Relaxed structures from a DFT study of these cases:
- C on Ga's site with added H near the interface of Al2O3 on GaN(0001)
- C on Ga's site near the interface of Al2O3 on GaN(0001)

They can include metastable forms and reference structures, such as a clean host or a free molecule. Learned potentials proposed many of the starting structures, and made any amorphous part.

A periodic cell (Al52CGa74H4N75O79, charge +3), relaxed in r2SCAN:
285
Lattice="11.4785 0 0 -0.4415 11.47 0 -0.3313 -0.3754 23.6772" pbc="T T T"
N 7.877 5.487 0.037
N 0.817 10.082 0.041
N 8.761 2.446 0.102
N 2.542 4.002 0.085
N 10.971 4.78 0.139
N 6.563 0.165 0.243
N 0.355 1.686 0.192
N 4.768 6.257 0.175
N 6.982 8.546 0.16
N 3.931 9.357 0.219
N 1.704 7.057 0.258
N 10.06 7.827 0.282
N 9.179 10.894 0.263
Ga 5.187 1.478 0.678
Ga 2.176 2.192 0.699
Ga 7.375 3.73 0.671
Ga 2.566 10.623 0.747
Ga 10.49 3.003 0.773
Ga 4.33 4.465 0.753
Ga 1.24 5.242 0.809
Ga 9.588 6.001 0.803
Ga 6.574 6.745 0.78
Ga 3.499 7.565 0.829
Ga 0.355 8.349 0.826
Ga 5.695 9.824 0.845
Ga 10.985 11.335 0.789
Ga 8.323 0.724 0.851
Ga 8.705 9.087 0.874
N 5.205 1.453 2.67
N 2.125 2.217 2.671
N 10.51 2.978 2.728
N 7.407 3.733 2.676
N 4.319 4.501 2.717
N 6.539 6.799 2.743
N 2.553 10.638 2.717
N 10.966 11.383 2.744
N 8.303 0.695 2.787
N 1.232 5.27 2.75
N 9.614 6.018 2.755
N 3.443 7.574 2.769
N 0.354 8.331 2.767
N 8.728 9.105 2.806
N 5.658 9.867 2.785
Ga 3.448 0.961 3.324
Ga 0.369 1.712 3.343
Ga 5.651 3.229 3.332
Ga 6.523 0.197 3.379
Ga 8.735 2.49 3.371
Ga 2.56 3.992 3.354
Ga 10.945 4.757 3.384
Ga 7.843 5.505 3.36
Ga 4.771 6.286 3.36
Ga 1.678 7.049 3.385
Ga 10.05 7.807 3.371
Ga 6.964 8.581 3.415
Ga 3.877 9.369 3.37
Ga 0.807 10.109 3.37
Ga 9.192 10.891 3.394
N 6.528 0.203 5.346
N 3.434 0.985 5.295
N 0.366 1.713 5.32
N 8.742 2.478 5.34
N 5.642 3.252 5.301
N 2.543 4.019 5.319
N 7.834 5.533 5.321
N 4.75 6.327 5.321
N 1.65 7.058 5.342
N 10.027 7.813 5.33
N 3.847 9.39 5.346
N 0.796 10.094 5.334
N 10.934 4.76 5.351
N 6.955 8.621 5.372
N 9.21 10.893 5.371
Ga -0.048 -0.073 5.909
Ga 5.197 1.481 5.947
Ga 7.405 3.753 5.947
Ga 4.317 4.535 5.92
Ga 3.41 7.593 5.95
Ga 0.303 8.309 5.927
Ga 2.54 10.692 5.897
Ga 8.307 0.69 5.975
Ga 2.118 2.25 5.967
Ga 10.509 2.972 5.97
Ga 1.215 5.279 5.979
Ga 9.593 6.032 5.96
Ga 6.522 6.822 5.952
Ga 8.736 9.106 5.983
Ga 5.612 9.896 5.978
N 5.184 1.494 7.91
N 2.103 2.319 7.941
N 10.527 2.926 7.948
N 7.412 3.751 7.906
N 4.313 4.57 7.873
N 9.577 6.027 7.925
N 6.524 6.862 7.91
N 3.371 7.617 7.909
N 0.185 8.216 7.921
N 5.5 9.926 7.941
N 2.339 10.931 7.921
N -0.191 11.293 7.937
N 8.367 0.642 7.95
N 1.185 5.286 7.961
N 8.722 9.127 7.954
C 0.984 10.495 8.153
N 1.053 9.234 8.418
Ga 6.512 0.221 8.55
Ga 8.732 2.461 8.537
Ga 5.629 3.288 8.499
Ga 2.567 4.074 8.537
Ga 7.811 5.546 8.546
Ga 4.742 6.366 8.477
Ga 6.903 8.682 8.516
Ga 3.646 9.439 8.544
Ga 3.427 1.113 8.623
Ga 0.409 1.714 8.625
Ga 10.883 4.758 8.565
Ga 1.642 7.06 8.588
Ga 9.944 7.783 8.64
Ga 9.303 10.848 8.609
N 5.586 3.303 10.433
N 4.729 6.394 10.41
N 6.458 0.291 10.503
N 8.703 2.492 10.479
N 2.567 4.069 10.504
N 10.837 4.792 10.547
N 7.779 5.575 10.517
N 6.96 8.74 10.46
N 3.736 9.469 10.511
N 3.341 0.991 10.586
N 0.329 1.701 10.625
N 1.625 7.128 10.589
N 10.033 7.808 10.597
N 9.267 10.931 10.576
Ga 7.349 3.763 11.045
Ga 1.177 5.289 11.002
Ga 6.473 6.919 11.023
Ga 5.578 9.973 11.048
Ga 8.246 0.716 11.149
Ga 10.428 2.993 11.123
Ga 4.347 4.623 11.066
Ga 3.436 7.648 11.1
Ga 8.746 9.163 11.143
Ga 5.132 1.571 11.174
Ga 2.093 2.326 11.206
Ga 9.491 6.039 11.286
Ga 2.52 10.717 11.319
Ga 0.267 8.252 11.376
O 0.698 10.13 11.369
Ga 11.305 0.037 11.5
H 8.325 0.598 12.681
O 1.015 5.115 12.824
O 6.545 7.4 12.791
O 7.256 3.396 12.866
O 4.694 4.769 12.928
O 3.85 7.558 12.901
O 5.362 10.023 12.894
O 4.807 1.891 12.965
O 1.771 2.57 13.024
O 9.115 8.969 12.989
O 10.327 3.011 13.063
O 8.998 6.147 13.161
O 0.187 7.898 13.299
O 2.59 10.947 13.253
O -0.06 0.102 13.544
Al 8.083 7.657 13.618
Al 5.551 3.308 13.751
Al 0.4 3.693 13.77
Al 5.301 8.364 13.822
Al 8.648 2.901 13.867
Al 3.993 6.092 13.905
Al 0.809 6.389 14.01
Al 4.249 10.876 13.982
Al 10.465 8.958 14.342
Al 1.139 11.155 14.3
Al 2.723 2.506 14.514
O 8.57 1.291 14.711
O -0.36 5.231 14.815
O 2.416 6.189 14.762
O 6.985 8.538 14.845
Al 10.135 0.422 14.914
O 4.084 3.547 15.027
Al 9.28 5.707 14.954
O 5.082 6.838 15.04
O 4.326 9.433 15.017
O 5.221 0.604 15.16
O 6.619 2.933 15.212
O 8.959 3.97 15.178
O 9.661 7.561 15.206
O 0.594 9.739 15.239
O 9.401 10.198 15.25
O 1.283 3.295 15.327
O 2.183 0.976 15.392
Al 6.93 1.147 15.567
O 7.514 5.869 15.69
Al 7.923 9.574 15.962
Al 6.492 7.252 16.144
O 10.806 1.343 16.284
Al 7.468 4.127 16.323
O 7.007 10.97 16.388
Al 2.42 6.487 16.517
Al 0.987 2.003 16.632
Al -0.16 4.998 16.615
Al 4.084 9.144 16.708
Al 4.66 0.879 16.834
Al 4.353 3.955 16.75
O 2.554 8.241 16.765
O 0.741 6.43 16.865
Al 0.972 9.146 16.915
O 9.716 5.745 17.021
O 7.951 8.224 17.109
Al 9.608 7.543 17.168
O 6.282 1.455 17.296
O 3.814 2.353 17.348
O 5.948 4.452 17.394
O 3.249 5.212 17.401
O 5.312 7.997 17.35
O 10.783 8.877 17.423
O -0.01 3.451 17.468
O 4.022 10.735 17.532
Al 9.871 2.309 17.684
O 8.609 3.591 17.701
Al 7.287 0.251 18
O 1.581 1.414 18.233
O 8.838 0.932 18.257
O 1.597 9.85 18.468
Al 9.089 5.082 18.676
O 9.767 7.282 19.032
Al 3.309 2.318 19.096
Al 5.095 7.644 19.081
Al 10.308 9.248 19.148
Al 5.907 4.606 19.235
O 6.007 10.793 19.245
Al 1.581 -0.055 19.258
O 2.133 3.698 19.336
O -0.575 10.971 19.303
O 10.596 2.128 19.368
Al 0.321 3.419 19.411
O 10.753 4.926 19.411
Al 2.939 5.321 19.389
O 4.666 5.98 19.417
O 1.703 6.645 19.43
O 3.783 8.802 19.414
O 8.718 10.077 19.351
Al 4.184 10.628 19.448
Al 9.916 0.459 19.602
O 3.48 0.568 19.626
O 4.82 3.25 19.694
O 7.585 5.108 19.666
Al 1.983 8.439 19.674
Al -0.169 6.647 19.814
O 6.525 8.056 19.938
Al 7.164 9.635 19.878
O 0.18 8.495 20.109
O 1.63 -0.305 21.146
O 9.304 0.62 21.318
O 6.762 2.086 21.312
O 0.534 3.572 21.313
O 3.056 5.125 21.308
O 4.043 10.597 21.36
O 3.387 2.274 21.51
O 5.834 4.769 21.506
O 10.805 6.287 21.547
O 2.092 8.636 21.491
Al 5.268 2.93 21.568
O 8.998 3.838 21.574
O 7.27 9.727 21.641
Al 3.204 0.436 21.699
Al 7.635 5.108 21.658
O 8.042 6.891 21.713
O 4.855 7.623 21.746
O 10.051 9.249 21.727
Al 0.509 9.565 21.773
Al 8.37 2.119 21.892
Al 2.237 3.637 21.883
Al 10.631 4.501 21.945
Al 6.656 8.043 21.904
Al 4.495 5.881 21.993
Al 9.65 7.508 22.129
Al 3.705 8.982 22.052
Al 8.79 10.477 22.116
H 0.006 1.296 22.847
H 6.266 -0.25 22.899
H 1.377 6.707 22.915
N 5.275 2.858 23.635
N 3.119 0.509 23.658

A periodic cell (Al52CGa74H4N75O79, net moment 1 μB), relaxed in r2SCAN:
285
Lattice="11.4785 0 0 -0.4415 11.47 0 -0.3313 -0.3754 23.6772" pbc="T T T"
N 7.857 5.5 0.04
N 0.794 10.093 0.036
N 8.741 2.459 0.118
N 2.525 4.007 0.088
N 10.952 4.788 0.129
N 6.54 0.176 0.249
N 0.338 1.693 0.198
N 4.746 6.27 0.172
N 1.686 7.064 0.248
N 6.959 8.561 0.158
N 3.904 9.371 0.19
N 10.038 7.836 0.289
N 9.155 10.893 0.286
Ga 5.158 1.488 0.686
Ga 2.16 2.197 0.714
Ga 7.354 3.741 0.681
Ga 2.544 10.631 0.748
Ga 10.475 3.011 0.78
Ga 4.312 4.474 0.758
Ga 1.223 5.247 0.804
Ga 9.572 6.007 0.805
Ga 6.554 6.756 0.778
Ga 3.481 7.581 0.825
Ga 0.339 8.357 0.824
Ga 5.663 9.832 0.841
Ga 10.966 11.341 0.8
Ga 8.304 0.734 0.864
Ga 8.682 9.09 0.892
N 5.183 1.447 2.681
N 2.115 2.208 2.687
N 10.506 2.974 2.733
N 7.395 3.733 2.681
N 4.308 4.502 2.719
N 1.226 5.268 2.741
N 6.53 6.798 2.738
N 2.537 10.631 2.712
N 10.956 11.381 2.742
N 8.295 0.693 2.795
N 9.608 6.016 2.751
N 3.436 7.579 2.762
N 0.348 8.327 2.753
N 8.72 9.105 2.817
N 5.638 9.863 2.782
Ga 5.639 3.225 3.34
Ga 6.512 0.192 3.381
Ga 3.429 0.939 3.359
Ga 0.357 1.699 3.373
Ga 8.727 2.491 3.38
Ga 2.548 3.989 3.366
Ga 10.941 4.757 3.393
Ga 7.837 5.506 3.368
Ga 4.76 6.287 3.366
Ga 1.668 7.049 3.394
Ga 10.054 7.805 3.391
Ga 6.953 8.579 3.418
Ga 3.856 9.372 3.395
Ga 0.791 10.102 3.387
Ga 9.193 10.89 3.421
N 6.532 0.191 5.334
N 3.418 0.933 5.333
N 0.358 1.685 5.343
N 8.742 2.475 5.336
N 5.639 3.233 5.302
N 2.543 3.999 5.321
N 10.941 4.751 5.344
N 7.838 5.522 5.318
N 4.753 6.312 5.319
N 1.662 7.041 5.325
N 10.043 7.804 5.324
N 0.774 10.072 5.316
N 6.954 8.61 5.363
N 3.831 9.39 5.367
N 9.226 10.89 5.388
Ga 5.192 1.454 5.949
Ga 4.316 4.519 5.932
Ga 8.311 0.684 5.976
Ga 2.114 2.229 5.981
Ga 10.513 2.967 5.979
Ga 7.406 3.744 5.96
Ga 1.221 5.276 6
Ga 9.605 6.029 5.977
Ga 6.526 6.809 5.959
Ga 3.407 7.577 5.959
Ga 0.327 8.295 6.035
Ga 8.75 9.088 5.981
Ga 5.614 9.886 5.976
Ga 2.466 10.638 5.991
Ga -0.459 11.357 6.004
N 8.366 0.648 7.931
N 5.196 1.456 7.897
N 2.124 2.26 7.94
N 10.525 2.946 7.94
N 7.416 3.735 7.91
N 4.327 4.544 7.876
N 9.578 6.006 7.92
N 6.532 6.84 7.903
N 3.39 7.602 7.904
N 0.303 8.24 7.903
N 8.76 9.099 7.926
N 5.55 9.914 7.924
N 1.216 5.257 7.964
N 2.245 10.72 8.005
N -0.216 11.321 8.019
Ga 5.639 3.259 8.514
Ga 4.753 6.344 8.495
Ga 6.955 8.648 8.519
Ga 6.541 0.209 8.567
Ga 3.447 1.031 8.606
Ga 8.746 2.455 8.553
Ga 2.584 4.036 8.554
Ga 10.902 4.772 8.578
Ga 7.83 5.54 8.564
Ga 1.611 7.103 8.574
Ga 10.102 7.792 8.579
Ga 3.753 9.382 8.553
Ga 9.292 10.836 8.581
Ga 0.393 1.759 8.654
C 0.955 10.757 8.694
N 0.92 10.6 10.004
N 5.638 3.288 10.44
N 4.77 6.36 10.416
N 6.982 8.702 10.449
N 6.504 0.275 10.512
N 3.456 1.005 10.536
N 8.741 2.469 10.489
N 2.614 4.006 10.513
N 7.797 5.553 10.526
N 10.054 7.751 10.54
N 3.832 9.398 10.47
N 9.241 10.892 10.502
N 0.348 1.719 10.626
N 10.866 4.771 10.559
N 1.69 7.022 10.564
Ga 1.218 5.224 11.016
Ga 7.396 3.743 11.057
Ga 4.384 4.596 11.075
Ga 6.501 6.901 11.068
Ga 3.454 7.608 11.097
Ga 8.786 9.113 11.086
Ga 5.623 9.949 11.064
Ga 2.555 10.673 11.111
Ga -0.051 -0.153 11.186
Ga 8.303 0.678 11.172
Ga 5.18 1.563 11.19
Ga 2.143 2.252 11.202
Ga 10.467 2.972 11.155
Ga 9.519 6.036 11.279
Ga 0.328 8.206 11.327
H 8.367 0.582 12.702
O 1.105 4.997 12.849
O 6.562 7.418 12.831
O 7.314 3.365 12.878
O 4.784 4.801 12.922
O 3.863 7.53 12.893
O 9.067 8.961 12.917
O 5.298 10.034 12.872
O -0.19 10.669 12.944
O 4.777 1.957 12.97
O 1.846 2.435 13.036
O 2.531 10.861 12.996
O 10.394 3.002 13.09
O 9.001 6.126 13.141
O 0.168 7.769 13.254
Al 8.122 7.679 13.661
Al 5.611 3.331 13.757
Al 0.522 3.554 13.799
Al 5.271 8.424 13.803
Al 8.728 2.913 13.889
Al 4.03 6.09 13.917
Al 4.116 10.95 13.935
Al 0.838 6.322 13.978
Al 10.574 9.167 14.042
Al 1.121 11.138 14.217
Al 2.891 2.384 14.487
O 8.656 1.338 14.741
O -0.299 5.191 14.847
O 2.438 6.172 14.774
Al 9.324 5.739 14.915
O 6.952 8.643 14.852
O 5.56 0.468 15.01
O 4.132 3.602 14.994
O 4.208 9.455 14.958
O 3.092 0.702 15.145
O 0.409 0.786 15.09
O 5.071 6.894 15.062
O 9.61 7.621 15.11
O 6.651 2.981 15.236
O 8.961 4.023 15.191
O 0.701 9.652 15.191
O 9.453 10.246 15.173
Al 10.144 0.501 15.342
O 1.399 3.113 15.355
Al 7.038 1.179 15.591
O 7.506 5.945 15.668
Al 7.975 9.647 15.926
Al 6.492 7.338 16.124
Al 7.456 4.223 16.302
Al 4.528 0.833 16.497
Al 2.416 6.487 16.517
Al 0.641 1.958 16.605
Al -0.181 5.056 16.646
Al 4.055 9.164 16.647
O 7.289 11.106 16.555
Al 4.344 3.96 16.723
O 10.35 1.418 16.823
O 2.568 8.221 16.826
O 0.742 6.476 16.905
Al 0.97 9.13 16.858
O 9.714 5.829 16.965
Al 9.606 7.614 17.022
O 7.962 8.292 17.085
O 6.162 1.435 17.212
O 3.821 2.355 17.264
O 5.314 8.068 17.348
O 5.918 4.516 17.378
O 3.232 5.212 17.42
O 10.765 8.908 17.416
O -0.026 3.533 17.498
O 3.977 10.755 17.459
O 8.513 3.81 17.777
Al 9.596 2.458 18.009
Al 7.17 0.367 18.078
O 1.523 1.369 18.076
O 1.551 9.859 18.458
Al 9.054 5.356 18.696
O 8.516 1.195 18.75
Al 3.303 2.317 18.954
O 9.694 7.234 19
Al 5.065 7.684 19.062
Al 10.269 9.306 19.106
Al 1.533 -0.021 19.195
Al 5.886 4.64 19.203
O 5.913 10.801 19.249
O 2.13 3.669 19.335
O -0.629 11.022 19.305
Al 0.31 3.478 19.388
O 10.711 4.967 19.43
Al 2.926 5.317 19.374
O 4.644 6.017 19.424
O 3.74 8.821 19.423
O 8.681 10.125 19.358
Al 4.096 10.66 19.358
O 10.584 2.192 19.501
O 1.675 6.644 19.459
O 3.393 0.608 19.598
Al 1.938 8.452 19.642
Al 9.868 0.506 19.684
O 4.799 3.271 19.668
O 7.532 5.208 19.707
Al -0.198 6.672 19.811
O 6.49 8.098 19.939
Al 7.113 9.687 19.866
O 0.112 8.508 20.072
O 1.579 -0.275 21.134
O 6.729 2.09 21.349
O 0.536 3.638 21.311
O 3.042 5.132 21.302
O 3.978 10.628 21.327
O 9.322 0.634 21.415
O 5.799 4.772 21.531
O 2.035 8.656 21.468
O 3.402 2.288 21.56
Al 5.234 2.94 21.559
O 8.962 3.859 21.583
O 10.774 6.319 21.552
O 7.239 9.761 21.638
Al 3.162 0.461 21.68
Al 7.598 5.133 21.653
O 8.012 6.923 21.728
O 4.824 7.645 21.748
O 10.025 9.265 21.742
Al 0.473 9.597 21.764
Al 8.345 2.135 21.905
Al 2.233 3.643 21.878
Al 10.605 4.522 21.927
Al 6.624 8.074 21.894
Al 4.472 5.899 21.985
Al 3.66 9.009 22.012
Al 9.622 7.529 22.141
Al 8.762 10.481 22.145
H 6.245 -0.229 22.905
H -0.012 1.299 22.854
H 1.36 6.714 22.905
N 3.092 0.515 23.658
N 5.258 2.868 23.658

A periodic cell (Al52CGa74H4N75O79, charge -1), relaxed in r2SCAN:
285
Lattice="11.4785 0 0 -0.4415 11.47 0 -0.3313 -0.3754 23.6772" pbc="T T T"
N 7.859 5.499 0.04
N 0.791 10.092 0.029
N 8.741 2.458 0.114
N 2.526 4.006 0.085
N 10.953 4.789 0.118
N 6.538 0.175 0.242
N 0.337 1.692 0.189
N 4.747 6.269 0.168
N 1.688 7.063 0.241
N 6.958 8.559 0.153
N 3.904 9.371 0.186
N 10.038 7.834 0.284
N 9.151 10.891 0.281
Ga 5.158 1.486 0.684
Ga 2.16 2.196 0.708
Ga 7.355 3.74 0.682
Ga 2.543 10.631 0.742
Ga 10.476 3.014 0.773
Ga 4.312 4.474 0.758
Ga 1.223 5.246 0.8
Ga 9.575 6.005 0.803
Ga 6.554 6.754 0.778
Ga 3.483 7.58 0.822
Ga 0.34 8.355 0.818
Ga 5.664 9.831 0.839
Ga 10.963 11.341 0.792
Ga 8.302 0.734 0.86
Ga 8.682 9.087 0.889
N 5.186 1.447 2.673
N 2.118 2.207 2.675
N 10.506 2.976 2.723
N 7.397 3.733 2.678
N 4.311 4.499 2.716
N 1.229 5.265 2.735
N 9.612 6.016 2.746
N 6.533 6.796 2.735
N 0.351 8.324 2.743
N 2.54 10.63 2.702
N 10.956 11.382 2.732
N 8.293 0.695 2.787
N 3.441 7.576 2.756
N 8.722 9.101 2.809
N 5.642 9.862 2.776
Ga 5.641 3.223 3.345
Ga 6.511 0.192 3.383
Ga 3.431 0.939 3.355
Ga 0.36 1.703 3.364
Ga 8.73 2.491 3.378
Ga 2.551 3.985 3.367
Ga 10.944 4.757 3.394
Ga 7.843 5.505 3.371
Ga 4.764 6.284 3.367
Ga 1.672 7.046 3.392
Ga 10.059 7.804 3.39
Ga 6.957 8.578 3.419
Ga 3.859 9.37 3.393
Ga 0.793 10.1 3.376
Ga 9.19 10.889 3.412
N 6.53 0.19 5.33
N 3.422 0.934 5.316
N 0.364 1.695 5.323
N 8.747 2.475 5.329
N 5.645 3.227 5.302
N 2.55 3.992 5.317
N 10.946 4.754 5.34
N 7.849 5.521 5.317
N 4.763 6.306 5.315
N 1.671 7.035 5.316
N 10.052 7.805 5.318
N 0.775 10.071 5.296
N 6.962 8.607 5.359
N 3.838 9.386 5.356
N 9.218 10.889 5.367
Ga 4.321 4.514 5.938
Ga 8.31 0.684 5.973
Ga 5.188 1.449 5.963
Ga 2.12 2.221 5.992
Ga 10.518 2.969 5.979
Ga 7.412 3.744 5.964
Ga 1.231 5.27 6.003
Ga 9.617 6.036 5.988
Ga 6.535 6.806 5.962
Ga 3.415 7.572 5.96
Ga 0.34 8.295 6.035
Ga 8.761 9.087 5.984
Ga 5.619 9.881 5.978
Ga 2.47 10.639 5.978
Ga -0.466 11.365 5.969
N 0.194 -0.117 7.94
N 8.366 0.651 7.922
N 5.188 1.444 7.907
N 2.136 2.242 7.946
N 10.526 2.954 7.934
N 7.422 3.736 7.908
N 4.335 4.533 7.878
N 9.597 6.019 7.926
N 6.549 6.835 7.899
N 3.409 7.59 7.895
N 0.334 8.225 7.895
N 8.782 9.098 7.924
N 5.56 9.905 7.92
N 1.232 5.238 7.956
N 2.247 10.726 7.953
Ga 5.645 3.245 8.522
Ga 4.771 6.334 8.497
Ga 6.975 8.643 8.522
Ga 6.543 0.202 8.568
Ga 8.751 2.455 8.552
Ga 2.593 4.014 8.569
Ga 10.915 4.775 8.581
Ga 7.852 5.541 8.57
Ga 1.632 7.081 8.586
Ga 10.146 7.806 8.615
Ga 3.748 9.377 8.552
C 0.937 10.812 8.622
Ga 9.303 10.844 8.567
Ga 3.443 0.994 8.665
Ga 0.395 1.766 8.654
N 0.9 10.74 9.907
N 5.653 3.258 10.443
N 4.818 6.324 10.413
N 7.02 8.69 10.448
N 6.516 0.258 10.508
N 8.745 2.466 10.486
N 2.63 3.959 10.528
N 7.846 5.553 10.529
N 1.742 6.955 10.547
N 3.856 9.358 10.457
N 9.25 10.9 10.489
N 3.437 0.897 10.59
N 0.348 1.74 10.63
N 10.883 4.77 10.555
N 10.166 7.797 10.571
Ga 1.239 5.197 11.016
Ga 5.627 9.929 11.036
Ga 7.407 3.744 11.059
Ga 4.397 4.566 11.071
Ga 6.54 6.889 11.066
Ga 3.488 7.564 11.078
Ga 8.841 9.108 11.079
Ga -0.047 -0.13 11.178
Ga 8.307 0.672 11.164
Ga 5.154 1.517 11.19
Ga 2.167 2.194 11.229
Ga 10.466 2.983 11.151
Ga 2.375 10.397 11.209
Ga 9.582 6.082 11.272
Ga 0.571 8.358 11.385
H 8.377 0.593 12.695
O 6.601 7.396 12.835
O 7.322 3.388 12.886
O 4.779 4.788 12.921
O 1.089 5.006 12.857
O 3.889 7.498 12.886
O 9.084 8.992 12.925
O 5.341 9.986 12.857
O 4.817 1.956 12.964
O -0.21 10.764 12.979
O 1.836 2.446 13.072
O 10.38 3.009 13.092
O 9.025 6.133 13.137
O 2.559 10.913 13.096
O 0.174 7.807 13.322
Al 5.609 3.333 13.746
Al 8.163 7.692 13.661
Al 0.497 3.569 13.797
Al 5.301 8.372 13.789
Al 8.724 2.911 13.887
Al 4.019 6.065 13.924
Al 4.174 10.879 13.898
Al 0.82 6.337 13.98
Al 10.605 9.232 14.015
Al 1.134 11.217 14.255
Al 2.837 2.442 14.553
O 8.624 1.338 14.748
O -0.324 5.208 14.847
O 2.425 6.177 14.781
Al 9.309 5.732 14.91
O 6.959 8.624 14.858
O 5.499 0.457 15.01
O 4.108 3.639 15.009
O 4.242 9.413 14.951
O 0.37 0.845 15.099
O 5.079 6.859 15.061
O 9.567 7.604 15.128
O 6.621 2.979 15.245
O 8.954 4.01 15.204
O 0.702 9.731 15.222
O 9.452 10.248 15.19
Al 10.117 0.509 15.346
O 2.993 0.806 15.273
O 1.344 3.177 15.388
Al 6.991 1.171 15.58
O 7.503 5.925 15.694
Al 7.971 9.636 15.928
Al 6.491 7.323 16.123
Al 7.447 4.21 16.312
Al 4.465 0.842 16.494
Al 2.398 6.484 16.523
O 7.255 11.092 16.541
Al 0.61 1.958 16.616
Al -0.191 5.026 16.635
Al 4.046 9.152 16.636
Al 4.343 3.977 16.738
O 10.318 1.393 16.85
O 2.542 8.226 16.824
Al 0.967 9.174 16.865
O 9.714 5.817 16.992
O 0.742 6.42 16.951
Al 9.596 7.603 17.014
O 7.954 8.293 17.105
O 6.126 1.421 17.205
O 3.815 2.385 17.298
O 5.3 8.052 17.345
O 5.916 4.516 17.4
O 3.24 5.232 17.439
O 10.771 8.886 17.421
O 3.951 10.745 17.448
O -0.076 3.515 17.521
O 8.494 3.801 17.794
Al 9.576 2.45 18.022
Al 7.146 0.359 18.063
O 1.486 1.383 18.1
O 1.549 9.873 18.473
Al 9.052 5.349 18.704
O 8.486 1.182 18.756
Al 3.313 2.333 18.985
O 9.692 7.235 19.02
Al 5.057 7.679 19.059
Al 10.257 9.286 19.107
Al 1.514 -0.011 19.205
Al 5.887 4.642 19.219
O 5.895 10.789 19.237
O 2.122 3.676 19.343
Al 4.077 10.655 19.341
O -0.643 11.007 19.311
Al 0.298 3.456 19.393
Al 2.918 5.324 19.376
O 4.642 6.016 19.447
O 3.732 8.814 19.421
O 8.67 10.116 19.355
O 10.556 2.181 19.522
O 10.699 4.954 19.468
O 1.672 6.648 19.476
O 3.387 0.612 19.597
Al 1.931 8.455 19.645
Al 9.847 0.489 19.678
O 4.805 3.274 19.692
O 7.531 5.21 19.719
Al -0.198 6.667 19.812
O 6.483 8.091 19.937
Al 7.099 9.682 19.858
O 0.11 8.508 20.077
O 1.57 -0.268 21.137
O 0.533 3.617 21.317
O 3.036 5.132 21.308
O 3.972 10.627 21.319
O 9.31 0.625 21.414
O 6.726 2.085 21.355
O 5.801 4.773 21.539
O 2.033 8.663 21.469
O 3.396 2.287 21.554
Al 5.236 2.94 21.57
O 8.957 3.856 21.585
O 10.782 6.323 21.559
O 7.227 9.759 21.631
Al 3.159 0.459 21.675
Al 7.598 5.133 21.66
O 8.011 6.924 21.729
O 4.82 7.647 21.748
O 10.016 9.264 21.738
Al 0.466 9.598 21.758
Al 8.344 2.131 21.902
Al 2.229 3.642 21.877
Al 10.604 4.522 21.911
Al 6.621 8.072 21.891
Al 4.47 5.899 21.98
Al 3.658 9.011 22.01
Al 9.622 7.527 22.137
Al 8.752 10.475 22.141
H -0.012 1.301 22.844
H 6.243 -0.23 22.898
H 1.362 6.71 22.898
N 3.092 0.514 23.651
N 5.258 2.867 23.655
